At the B3LYP-D4/C-PCM with no outer waters level, aqueous-phase [La(NH3)(H2O)7]3+ (tetragonal antiprism in the singlet state) shows a length of the La–ammine bond of 2.710 Å, a d_min(La–OH2) of 2.607 Å and a longest La–water bond distance of 2.653 Å.